Computed values

Q: What does hybrid DFT (HSE06) give for Si_i in wurtzite cadmium sulfide [P63mc] (remark: the guest may have taken a host atom's site)?
A: The d_min(Si–S), q = +4 is 2.13 Å.

Task: estimate the r2SCAN+rVV10 result for Si on Mo's site in 2H-MoS2 [P63/mmc] (remark: this charge state isn't settled).
Answer: d_min(Si–S), q = 0 2.22 Å and off-center displacement of Si (charge state 0) 0.52 Å

Q: What does DD-RSH-CAM give for Si_W in 2H-tungsten disulfide [P63/mmc]?
A: The d_min(Si–S), q = 0 is 2.20 Å, the off-center displacement of Si (charge state 0) is 0.54 Å, the d_min(Si–S), q = -1 is 2.30 Å, the off-center displacement of Si (charge state -1) is 0.04 Å, the d_min(Si–S), q = -2 is 2.30 Å and the off-center displacement of Si (charge state -2) is 0.02 Å.